| formula | space group | theory | result |
|---|---|---|---|
| Ca9Sn3N2 | P-3m1 | r2SCAN meta-GGA | states at the Fermi level per eV per atom of its element (Ca 3d) 0.26; states at the Fermi level per eV per atom of its element (Sn 5s) 0.005; states at the Fermi level per eV per atom of its element (Sn 5p) 1.26; states at the Fermi level per eV per atom of its element (N 2p) 0.059 |
| Co2Ni3Pd | R-3m | r2SCAN meta-GGA | states at the Fermi level per eV per atom of its element (Co 3d) 0.98; states at the Fermi level per eV per atom of its element (Ni 3d) 0.93; states at the Fermi level per eV per atom of its element (Pd 4d) 0.36 |
| Ni3Zn | C2/m | r2SCAN meta-GGA | states at the Fermi level per eV per atom of its element (Ni 3d) 1.04; states at the Fermi level per eV per atom of its element (Zn 3d) 0.012 |
| Sn | P63/mmc | r2SCAN meta-GGA | states at the Fermi level per eV per atom of its element (Sn 5s) 0.085; states at the Fermi level per eV per atom of its element (Sn 5p) 0.43 |
| LiTl3U2Se6 | C2/m | r2SCAN+rVV10 | states at the Fermi level per eV per atom of its element (Tl 6s) 0.002; states at the Fermi level per eV per atom of its element (Tl 6p) 0.012; states at the Fermi level per eV per atom of its element (U 6d) 0.062; states at the Fermi level per eV per atom of its element (U 5f) 0.91; states at the Fermi level per eV per atom of its element (Se 4p) 0.039 |
| Ca2Ni3Sn | R-3m | r2SCAN meta-GGA | states at the Fermi level per eV per atom of its element (Ca 3d) 0.35; states at the Fermi level per eV per atom of its element (Ni 3d) 0.51; states at the Fermi level per eV per atom of its element (Sn 5s) 0.067; states at the Fermi level per eV per atom of its element (Sn 5p) 0.32 |
| Ag4Zn3Ga4 | Pmmm | r2SCAN meta-GGA | states at the Fermi level per eV per atom of its element (Ag 4d) 0.053; states at the Fermi level per eV per atom of its element (Zn 3d) 0.008; states at the Fermi level per eV per atom of its element (Ga 4s) 0.091; states at the Fermi level per eV per atom of its element (Ga 4p) 0.34 |
| Y11Ni4Al9 | Cmmm | r2SCAN meta-GGA | states at the Fermi level per eV per atom of its element (Y 4d) 0.57; states at the Fermi level per eV per atom of its element (Ni 3d) 0.25; states at the Fermi level per eV per atom of its element (Al 3p) 0.28 |
| cubic Laves phase HfZn2 | - | r2SCAN meta-GGA | states at the Fermi level per eV per atom of its element (Hf 5d) 0.84; states at the Fermi level per eV per atom of its element (Zn 3d) 0.015 |
| LaCu3 | Pnma | r2SCAN meta-GGA | states at the Fermi level per eV per atom of its element (La 5d) 0.85; states at the Fermi level per eV per atom of its element (La 4f) 0.093; states at the Fermi level per eV per atom of its element (Cu 3d) 0.074 |
| Zr2IrPt5 | Pbam | r2SCAN meta-GGA | states at the Fermi level per eV per atom of its element (Zr 4d) 0.10; states at the Fermi level per eV per atom of its element (Ir 5d) 0.75; states at the Fermi level per eV per atom of its element (Pt 5d) 0.40 |
| CaPtAu3 | Cmcm | r2SCAN meta-GGA | states at the Fermi level per eV per atom of its element (Ca 3d) 0.16; states at the Fermi level per eV per atom of its element (Pt 5d) 0.44; states at the Fermi level per eV per atom of its element (Au 5d) 0.093 |